{"compound": "ordered In0.625Ga0.375As", "space_group": "C2/m", "method": "SevenNet-0 (machine-learned potential)", "lowest optical phonon frequency at Γ (imaginary shown as negative) [cm^-1]": 39.47}